ThKP₃O₁₀ (P2₁2₁2₁, No. 19) / r2SCAN meta-GGA / electrons per atom (filled shells, P 3p) 1.1 / band centre from the valence band top (filled shells, P 3p) -5.24 eV / electrons per atom (filled shells, O 2p) 4.9 / band centre from the valence band top (filled shells, O 2p) -2.71 eV
In₄Pd₅Sr₂ (Fmmm, No. 69) / r2SCAN meta-GGA / elastic constant (C44) 16.5 GPa / elastic constant (C55) 40.0 GPa / elastic constant (C66) 21.0 GPa
PtCa₄N (C2/c, No. 15) / r2SCAN meta-GGA / interband ε2 (3 eV) 5.3 / interband ε2 (5 eV) 4.5
Mg2CrRh3 (Cmmm) / r2SCAN meta-GGA / mean Bader charge (Mg) 1.58 e / mean Bader charge (Cr) 0.93 e / mean Bader charge (Rh) -1.37 e
BiB₂O₄F (P3₂, No. 145) / r2SCAN meta-GGA / field gradient Vzz (Bi) -30.8 ×10²¹ V/m² / field gradient's asymmetry (Bi) 0.42 / quadrupole coupling size (Bi) 314 MHz / highest NQR line (Bi) 51.6 MHz / field gradient Vzz (F) 14.3 ×10²¹ V/m² / field gradient's asymmetry (F) 0.09
Cs₅N₂I₄ (P2/m, No. 10) / HSE06 hybrid DFT / calculated band gap 1.7 eV
vanadium(IV) sulfate (C2/m, No. 12) / r2SCAN+U+rVV10 / mean electron mass 2.60 electron masses
GaBr₂F (Pnna, No. 52) / r2SCAN+rVV10 / field gradient Vzz (Ga) -11.0 ×10²¹ V/m² / field gradient's asymmetry (Ga) 0.76 / quadrupole coupling size (Ga) 45.4 MHz / highest NQR line (Ga) 24.8 MHz / field gradient Vzz (Br) 48.7 ×10²¹ V/m² / field gradient's asymmetry (Br) 0.05